Computed values

1. Zr5CoSb3 in P63/mcm, no. 193: r2SCAN magnitude of e²qQ/h at the Sb site 87.0 MHz, position of the highest-frequency peak in the antimony NQR spectrum 23.9 MHz